First-principles data

Compound, Space group, System, Theory, Lowest ω_opt(Γ) (< 0 if imaginary) [cm⁻¹], "Orientationally averaged electronic relative permittivity εr,∞", Static refractive index n(0) averaged over directions
monoclinic Ba2BiNbO6, C2/m, uniaxial strain ∥ [001]: +0.8%, GGA-PBEsol, 63.81, 6.072, 2.464